Relaxed structures from a DFT study of MoCl4 adsorbed on Si-terminated Mo3Si(110) precovered with 8.9 Si per nm²

They can include metastable forms and reference structures, such as a clean host or a free molecule. Learned potentials proposed many of the starting structures, and made any amorphous part.

A slab (Cl4Mo49Si36), relaxed in rev-vdW-DF2 with the first 32 atoms held:
89
Lattice="11.9807 0 0 -3.9936 11.2955 0 0 0 25" pbc="T T F"
Si 5.99 0 6
Si 9.984 1.412 6
Si 1.997 2.824 6
Si 5.99 4.236 6
Si -1.997 5.648 6
Si 1.997 7.06 6
Si 5.99 8.472 6
Si -1.997 9.884 6
Mo 0.499 0.706 6.865
Mo 3.494 0.706 6.865
Mo -0.499 3.53 6.865
Mo 8.486 3.53 6.865
Mo 4.493 6.354 6.865
Mo 7.488 6.354 6.865
Mo 0.499 9.178 6.865
Mo 3.494 9.178 6.865
Mo 7.987 0.706 7.729
Mo 5.99 2.118 7.729
Mo 3.994 3.53 7.729
Mo 1.997 4.942 7.729
Mo 0 6.354 7.729
Mo -1.997 7.766 7.729
Mo 7.987 9.178 7.729
Mo 5.99 10.589 7.729
Mo 1.498 2.118 8.594
Mo 10.483 2.118 8.594
Mo 6.489 4.942 8.594
Mo 9.485 4.942 8.594
Mo 2.496 7.766 8.594
Mo 5.491 7.766 8.594
Mo -1.498 10.589 8.594
Mo 1.498 10.589 8.594
Si 3.999 1.417 9.441
Si 7.993 2.818 9.44
Si 3.993 5.652 9.445
Si 7.967 7.051 9.428
Si 0.002 8.488 9.447
Si 3.989 9.869 9.437
Si -0.013 4.225 9.456
Si 7.986 11.287 9.456
Mo 9.467 0.638 10.3
Mo 6.534 0.747 10.314
Mo 5.468 3.501 10.309
Mo 2.51 3.581 10.289
Mo 1.452 6.308 10.301
Mo -1.465 6.432 10.287
Mo -2.55 9.13 10.307
Mo 6.523 9.21 10.349
Mo 2.004 0.728 11.128
Mo 9.978 3.524 11.15
Mo 7.978 4.946 11.131
Mo 3.978 7.752 11.127
Mo 0.01 10.614 11.139
Mo 0.003 2.103 11.163
Mo 5.974 6.339 11.156
Mo 1.983 9.177 11.173
Mo 4.473 2.066 12.062
Mo 7.609 2.197 12.114
Mo 0.409 4.862 12.124
Mo 3.533 5.04 12.07
Mo 8.383 7.64 12.101
Mo 4.412 10.443 12.112
Mo -0.495 7.943 12.162
Mo 7.55 10.652 12.266
Si 9.958 1.341 12.71
Si -1.938 5.667 12.654
Si -2.061 9.863 12.696
Si 6.068 0.175 12.798
Si 2.12 2.95 12.756
Si 5.907 4.143 12.811
Si 1.848 6.936 12.753
Si 6.007 8.476 12.786
Si 3.335 0.499 13.647
Si 3.129 8.893 13.635
Si 0.827 1.03 13.688
Si -0.646 3.155 13.681
Si 8.801 3.765 13.687
Si 7.494 5.784 13.68
Si 4.244 6.74 13.665
Si 0.726 9.584 13.678
Si -2.062 7.558 14.214
Si 5.929 10.632 14.178
Si 8.052 0.885 14.316
Si -0.113 6.197 14.362
Mo 7.516 8.078 14.837
Cl 5.357 6.775 15.616
Cl -2.455 9.413 15.62
Cl 6.203 9.906 16.208
Cl 8.082 6.901 16.867

A slab (Cl4Mo49Si36, net moment 1.3 μB), relaxed in rev-vdW-DF2 with the first 32 atoms held:
89
Lattice="11.9807 0 0 -3.9936 11.2955 0 0 0 25" pbc="T T F"
Si 5.99 0 6
Si 9.984 1.412 6
Si 1.997 2.824 6
Si 5.99 4.236 6
Si -1.997 5.648 6
Si 1.997 7.06 6
Si 5.99 8.472 6
Si -1.997 9.884 6
Mo 0.499 0.706 6.865
Mo 3.494 0.706 6.865
Mo -0.499 3.53 6.865
Mo 8.486 3.53 6.865
Mo 4.493 6.354 6.865
Mo 7.488 6.354 6.865
Mo 0.499 9.178 6.865
Mo 3.494 9.178 6.865
Mo 7.987 0.706 7.729
Mo 5.99 2.118 7.729
Mo 3.994 3.53 7.729
Mo 1.997 4.942 7.729
Mo 0 6.354 7.729
Mo -1.997 7.766 7.729
Mo 7.987 9.178 7.729
Mo 5.99 10.589 7.729
Mo 1.498 2.118 8.594
Mo 10.483 2.118 8.594
Mo 6.489 4.942 8.594
Mo 9.485 4.942 8.594
Mo 2.496 7.766 8.594
Mo 5.491 7.766 8.594
Mo -1.498 10.589 8.594
Mo 1.498 10.589 8.594
Si 0.007 0.001 9.45
Si 3.998 1.401 9.441
Si 7.998 2.826 9.449
Si -0.011 4.233 9.449
Si 3.989 5.659 9.441
Si 7.98 7.059 9.45
Si 0.003 8.474 9.434
Si 3.991 9.881 9.434
Mo 9.461 0.672 10.315
Mo 6.547 0.759 10.309
Mo 5.479 3.467 10.292
Mo 2.508 3.593 10.292
Mo 1.44 6.3 10.309
Mo -1.474 6.387 10.314
Mo -2.532 9.132 10.321
Mo 6.525 9.223 10.321
Mo 2.018 0.732 11.137
Mo 5.969 6.328 11.137
Mo 4.004 7.76 11.142
Mo 1.997 9.178 11.142
Mo -0.01 10.595 11.141
Mo 0.021 2.138 11.151
Mo 9.984 3.53 11.156
Mo 7.967 4.921 11.151
Mo 4.459 2.051 12.066
Mo 3.528 5.009 12.066
Mo 8.42 7.63 12.127
Mo -0.427 7.908 12.087
Mo 4.42 10.448 12.087
Mo 7.555 10.725 12.128
Mo 7.658 2.143 12.232
Mo 0.328 4.916 12.232
Si 6.04 0.106 12.683
Si 2.09 2.968 12.745
Si 5.896 4.091 12.745
Si 1.947 6.954 12.682
Si 10.049 1.383 12.762
Si 9.919 5.675 12.762
Si 6.09 8.57 12.793
Si -2.097 9.785 12.793
Si 3.324 0.447 13.642
Si 0.91 0.93 13.643
Si 7.077 6.13 13.643
Si 4.663 6.613 13.643
Si 3.294 8.818 13.63
Si 0.697 9.539 13.63
Si -0.387 3.051 13.742
Si 8.374 4.008 13.743
Si 8.153 0.607 14.175
Si -0.165 6.453 14.173
Si -2.166 7.748 14.313
Si 6.159 10.607 14.313
Mo 1.995 9.177 15.785
Cl 6.954 0.17 16.012
Cl 1.03 6.889 16.014
Cl 3.91 8.337 16.793
Cl 0.082 10.021 16.795

A slab (Cl4Mo49Si36), relaxed in rev-vdW-DF2 with the first 32 atoms held:
89
Lattice="11.9807 0 0 -3.9936 11.2955 0 0 0 25" pbc="T T F"
Si 5.99 0 6
Si 9.984 1.412 6
Si 1.997 2.824 6
Si 5.99 4.236 6
Si -1.997 5.648 6
Si 1.997 7.06 6
Si 5.99 8.472 6
Si -1.997 9.884 6
Mo 0.499 0.706 6.865
Mo 3.494 0.706 6.865
Mo -0.499 3.53 6.865
Mo 8.486 3.53 6.865
Mo 4.493 6.354 6.865
Mo 7.488 6.354 6.865
Mo 0.499 9.178 6.865
Mo 3.494 9.178 6.865
Mo 7.987 0.706 7.729
Mo 5.99 2.118 7.729
Mo 3.994 3.53 7.729
Mo 1.997 4.942 7.729
Mo 0 6.354 7.729
Mo -1.997 7.766 7.729
Mo 7.987 9.178 7.729
Mo 5.99 10.589 7.729
Mo 1.498 2.118 8.594
Mo 10.483 2.118 8.594
Mo 6.489 4.942 8.594
Mo 9.485 4.942 8.594
Mo 2.496 7.766 8.594
Mo 5.491 7.766 8.594
Mo -1.498 10.589 8.594
Mo 1.498 10.589 8.594
Si 0.003 0.005 9.436
Si 0.007 4.244 9.442
Si 4.001 5.635 9.425
Si 7.982 7.057 9.437
Si 0.01 8.505 9.435
Si 3.982 9.891 9.435
Si 4.001 1.389 9.471
Si 7.987 2.828 9.451
Mo 9.432 0.659 10.289
Mo 6.483 0.759 10.344
Mo 5.454 3.431 10.328
Mo 2.555 3.561 10.291
Mo 1.466 6.327 10.319
Mo -1.464 6.419 10.307
Mo -2.527 9.131 10.299
Mo 6.519 9.216 10.3
Mo 2.026 0.73 11.121
Mo 0.031 2.13 11.133
Mo 8.002 4.954 11.136
Mo 5.997 6.334 11.126
Mo 4.022 7.739 11.086
Mo 2.024 9.155 11.136
Mo 10.012 3.556 11.16
Mo 0.025 10.597 11.267
Mo 3.543 5.039 12.037
Mo 7.633 2.197 12.134
Mo 0.384 4.896 12.114
Mo -0.373 7.902 12.084
Mo 4.39 10.415 12.114
Mo 7.468 10.744 12.07
Mo 8.45 7.678 12.168
Mo 4.441 2.079 12.408
Si 9.99 1.399 12.687
Si 2.045 3.019 12.723
Si 5.937 4.161 12.71
Si -2.266 9.84 12.707
Si 6.128 0.084 12.796
Si -1.956 5.753 12.752
Si 1.953 6.963 12.78
Si 6.088 8.557 12.764
Si 3.417 8.714 13.624
Si 2.815 0.525 13.662
Si 0.552 1.093 13.658
Si -0.657 3.238 13.71
Si 8.544 3.975 13.666
Si 7.144 6.106 13.664
Si 4.662 6.595 13.668
Si 8.177 0.78 14.126
Si -0.363 9.513 14.055
Si -0.017 6.284 14.273
Si 6.149 10.686 14.307
Si -2.043 7.764 14.362
Mo 4.869 0.147 14.903
Cl 4.43 2.528 14.962
Cl 2.156 9.315 15.478
Cl 7.335 1.037 16.046
Cl 4.355 0.081 17.209

A slab (Cl4Mo49Si36, net moment 0.9 μB), relaxed in rev-vdW-DF2 with the first 32 atoms held:
89
Lattice="11.9807 0 0 -3.9936 11.2955 0 0 0 25" pbc="T T F"
Si 5.99 0 6
Si 9.984 1.412 6
Si 1.997 2.824 6
Si 5.99 4.236 6
Si -1.997 5.648 6
Si 1.997 7.06 6
Si 5.99 8.472 6
Si -1.997 9.884 6
Mo 0.499 0.706 6.865
Mo 3.494 0.706 6.865
Mo -0.499 3.53 6.865
Mo 8.486 3.53 6.865
Mo 4.493 6.354 6.865
Mo 7.488 6.354 6.865
Mo 0.499 9.178 6.865
Mo 3.494 9.178 6.865
Mo 7.987 0.706 7.729
Mo 5.99 2.118 7.729
Mo 3.994 3.53 7.729
Mo 1.997 4.942 7.729
Mo 0 6.354 7.729
Mo -1.997 7.766 7.729
Mo 7.987 9.178 7.729
Mo 5.99 10.589 7.729
Mo 1.498 2.118 8.594
Mo 10.483 2.118 8.594
Mo 6.489 4.942 8.594
Mo 9.485 4.942 8.594
Mo 2.496 7.766 8.594
Mo 5.491 7.766 8.594
Mo -1.498 10.589 8.594
Mo 1.498 10.589 8.594
Si 0.001 0.001 9.433
Si 4.009 1.402 9.447
Si -0.005 4.238 9.446
Si 3.996 5.649 9.44
Si 7.98 7.065 9.44
Si 0.005 8.479 9.432
Si 3.984 9.882 9.442
Si 7.983 2.822 9.461
Mo 9.441 0.672 10.317
Mo 5.463 3.442 10.322
Mo 2.541 3.574 10.286
Mo 1.453 6.318 10.31
Mo -1.485 6.391 10.309
Mo -2.526 9.145 10.312
Mo 6.522 9.227 10.31
Mo 6.509 0.757 10.356
Mo 2.017 0.755 11.084
Mo 0.017 2.135 11.123
Mo 5.967 6.336 11.128
Mo 3.992 7.761 11.148
Mo -0.022 10.61 11.129
Mo 9.986 3.536 11.16
Mo 7.985 4.946 11.151
Mo 1.994 9.191 11.161
Mo 0.364 4.902 12.129
Mo 3.523 5.025 12.056
Mo 8.424 7.639 12.104
Mo -0.434 7.874 12.065
Mo 4.418 10.45 12.101
Mo 7.562 10.736 12.093
Mo 4.446 2.073 12.226
Mo 7.649 2.151 12.219
Si 2.053 3.004 12.721
Si 5.909 4.144 12.725
Si 6.013 0.077 12.841
Si 10.074 1.406 12.751
Si -1.983 5.7 12.8
Si 1.937 6.93 12.768
Si 6.114 8.588 12.776
Si -2.118 9.733 12.778
Si 3.226 0.218 13.578
Si 0.928 0.935 13.621
Si 7.109 6.162 13.647
Si 3.421 8.712 13.637
Si 0.903 9.26 13.611
Si -0.362 3.079 13.727
Si 8.375 4.027 13.719
Si 4.701 6.555 13.656
Si 8.227 0.656 14.143
Si -0.046 6.365 14.313
Si -2.105 7.707 14.309
Si 6.222 10.631 14.299
Cl 4.62 2.177 14.993
Mo 0.935 10.972 15.367
Cl 7.224 0.399 16.087
Cl -1.158 10.912 16.412
Cl 1.404 9.019 16.616

A slab (Cl4Mo49Si36), relaxed in rev-vdW-DF2 with the first 32 atoms held:
89
Lattice="11.9807 0 0 -3.9936 11.2955 0 0 0 25" pbc="T T F"
Si 5.99 0 6
Si 9.984 1.412 6
Si 1.997 2.824 6
Si 5.99 4.236 6
Si -1.997 5.648 6
Si 1.997 7.06 6
Si 5.99 8.472 6
Si -1.997 9.884 6
Mo 0.499 0.706 6.865
Mo 3.494 0.706 6.865
Mo -0.499 3.53 6.865
Mo 8.486 3.53 6.865
Mo 4.493 6.354 6.865
Mo 7.488 6.354 6.865
Mo 0.499 9.178 6.865
Mo 3.494 9.178 6.865
Mo 7.987 0.706 7.729
Mo 5.99 2.118 7.729
Mo 3.994 3.53 7.729
Mo 1.997 4.942 7.729
Mo 0 6.354 7.729
Mo -1.997 7.766 7.729
Mo 7.987 9.178 7.729
Mo 5.99 10.589 7.729
Mo 1.498 2.118 8.594
Mo 10.483 2.118 8.594
Mo 6.489 4.942 8.594
Mo 9.485 4.942 8.594
Mo 2.496 7.766 8.594
Mo 5.491 7.766 8.594
Mo -1.498 10.589 8.594
Mo 1.498 10.589 8.594
Si 0.002 0.007 9.445
Si 4.002 1.421 9.436
Si 7.977 2.822 9.44
Si 7.976 7.059 9.448
Si 0.011 8.473 9.421
Si 3.987 9.881 9.44
Si 0.005 4.219 9.451
Si 3.987 5.645 9.462
Mo 9.464 0.664 10.325
Mo 6.523 0.757 10.314
Mo 5.442 3.483 10.321
Mo 2.526 3.597 10.338
Mo 1.485 6.298 10.315
Mo -1.464 6.402 10.288
Mo -2.54 9.148 10.315
Mo 6.519 9.218 10.311
Mo 2.028 0.726 11.073
Mo 9.958 3.531 11.112
Mo 7.971 4.949 11.14
Mo 5.962 6.331 11.147
Mo -0.006 10.586 11.106
Mo -0.019 2.109 11.177
Mo 3.999 7.755 11.159
Mo 1.998 9.177 11.175
Mo 4.423 2.022 12.109
Mo 7.604 2.197 12.123
Mo 0.339 4.856 12.094
Mo 8.423 7.667 12.107
Mo -0.412 7.88 12.055
Mo 4.444 10.462 12.086
Mo 7.534 10.716 12.113
Mo 3.518 5.023 12.294
Si 1.979 2.907 12.738
Si -1.978 5.767 12.724
Si 6.092 0.123 12.757
Si 9.967 1.367 12.814
Si 5.916 4.085 12.758
Si 1.894 6.918 12.78
Si 6.119 8.598 12.785
Si -2.059 9.765 12.774
Si 1.066 0.697 13.532
Si 3.577 0.148 13.63
Si -0.824 3.361 13.696
Si 8.696 3.875 13.679
Si 7.255 5.997 13.661
Si 4.819 6.732 13.657
Si 3.314 8.812 13.659
Si 0.865 9.389 13.662
Si 8.026 0.765 14.305
Si -0.026 6.326 14.3
Si -2.047 7.763 14.297
Si 6.045 10.609 14.332
Cl 3.226 4.454 14.881
Mo 2.677 2.004 14.996
Cl 0.342 2.773 15.684
Cl 4.902 1.867 15.772
Cl 2.09 0.246 16.488
